## (010)-oriented Nb3AsP2 surface [Fdd2], 14.3 Å slab
r2SCAN meta-GGA results
E_surf: 2.03 J/m2

## Pd3Ag2Al [C2/m], V(Pd) (q = 0) center (13-fold site), calculated in a cell of 36 atoms
DFT-LDA results
DOS near E_F (about ±0.4 eV): 0.278 states/eV per atom

## InGa2Al3P6 [P-4m2], neutral Ga interstitial, 24-atom cell
DFT-LDA results
calculated ε(lowest unoccupied) − ε(highest occupied): 0.000 eV

## NbPtSi [Pnma], Fe substituting for Pt, 1 in 8
PET-OMat-S (machine-learned potential) results
energy of substitution: 0.60 eV

## ordered Ti2Ta0.5Nb0.5P [Amm2]
rev-vdW-DF2 results
volume per atom: 15.5 Å3/atom

## (100)-oriented YPt2Cu2 surface [I4/mmm], 3.7 Å slab
HSE06 hybrid DFT results
remark: doubtful: it includes the strain energy of another functional's geometry
E_surf: 1.41 J/m2

## ordered Mg0.25Cd0.75O [Pmmm]
MS-B86bl results
volume per atom: 12.7 Å3/atom

## ordered CaGa2Sn0.25Ge0.75 [I4/mmm]
PET-MAD-S 1.6 (machine-learned potential) results
volume per atom: 20.5 Å3/atom

## MgTeMoO6 [P21212], ultrathin sheet, 1-layer slab
optB88-vdW results
valence band maximum below the vacuum level: 8.15 eV

## (010)-oriented double perovskite Ca2ScSbO6 surface, 8.5 Å slab
r2SCAN meta-GGA results
valence band maximum below the vacuum level: 6.39 eV

## Ge4SSe3 [Pm], Ga substituting for Ge (site 3 of 4), 6.25% Ga
r2SCAN+rVV10 results
net μ_spin per cell: 1 μB
maximum local spin moment: 0.232 μB

## YAgSnTe3 [P21/m]
r2SCAN meta-GGA results
cell parameter a: 8.742 angstrom
lattice parameter b: 4.320 angstrom
lattice parameter c: 10.05 angstrom